Computed values

At the r²SCAN level, bulk BP (F-43m) in which O substitutes for 6.25% of the P (N_O = 2.7×10²¹ cm⁻³) (periodically repeated neutral impurity with 3m point symmetry, at the pure host's r2SCAN lattice constants, SOC not included) (remark: not checked against measurements; one dopant per cell can't show mixed charge states) shows a number of free carriers per dopant in the host's bands of 0.00. According to r2SCAN+rVV10, Hf0.5Zr0.5O2 + 6.25 at.% Eu (cation basis), orthorhombic Pbca, antipolar, with 1.56% of O sites empty to balance the dopant charge (zero pressure, one Hf15Zr15Eu2O63 SQS) has an effective coordination number of Eu of 6.4, a mean bond length of Eu of 2.303 Å, an effective coordination number of Hf of 6.8, a mean bond length of Hf of 2.133 Å, an effective coordination number of Zr of 6.7 and a mean bond length of Zr of 2.146 Å. According to HSE06 on r2SCAN geometries, an O atom (bonded to 1 Ga and 2 Zn at 1.80 to 1.97 Å) in amorphous In-Ga-Zn oxide (In:Ga:Zn = 1:3:2) (defect-free, quenched sample 8) (remark: such values missed their lab check; a learned potential made the glass) has a quadrupole coupling C_Q of ¹⁷O of 5.10 MHz. At the ωB97M-V/C-PCM//B3LYP-D4 level, the aqueous cleavage of the Ge-O bond of Ge(OH)3-OGe(OH)3 (a cluster model of GeO2) by HF2⁻ with NH4⁺ (3 further explicit waters, etchant at 1 mol/L, its parts already together, associative path) (remark: this method missed its lab check) shows a Gibbs energy of the reactant complex relative to the separated reactants (25 °C) of 6.6 kJ/mol. At the r2SCAN with HSE06 band edges + a hydrogenic model with r2SCAN's band mass level, a Cl_Se center in MgZn7Se8 in F-43m (ordered alloy, 16e site, first shell of 3 Zn and 1 Mg atoms, mean neighbour distance 2.47 Å) (remark: the host's gap may be too narrow; this method missed its lab check) shows a transition level above valence band (+1/0) of 2.47 eV and a transition level below conduction band (+1/0) of 0.02 eV. At the HSE06-D3(BJ)//r2SCAN+rVV10 level, the reaction O-H* + Zr(MeCp)2Me(OMe) → O-Zr(MeCp)2(OMe)* + CH4 (first ligand exchange) on hydroxylated α-Al2O3(0001) (15.3 bridging OH nm⁻²) (1.37 nm² supercell) (remark: crowded by its periodic images) shows a calculated gap of the thin slab with its surface states (at the transition state) of 3.62 eV. At the HSE level, Hf on In's site next to N on O's site in bixbyite In2O3 in Ia-3 (in its lowest form at each charge) (remark: the pair may not be bound; the supercell may bias an open shell's anisotropy; not checked against measurements) shows a change in formation energy at a hydrostatic volume change of -1.5% (charge +1, Fermi level at the valence band top) of 25 meV, a change in formation energy at a hydrostatic volume change of +1.5% (charge +1, Fermi level at the valence band top) of -24 meV and a change in formation energy at +1% strain under uniaxial stress along [110] in the most favourable orientation (charge +1, Fermi level at the valence band top) of -24 meV. At the r2SCAN on HSE06 geometries level, Ca on Al's site next to Ca on Al's site in wurtzite AlN in P63mc (charge -1, spin 1/2, about Cs symmetry, nucleus: Al with 4 N at 1.87 to 1.90 Å, 4.5 Å from the atom with the most spin, mean of 2 alike) shows a net spin on the atom (in its Voronoi cell) of 0.004 electrons.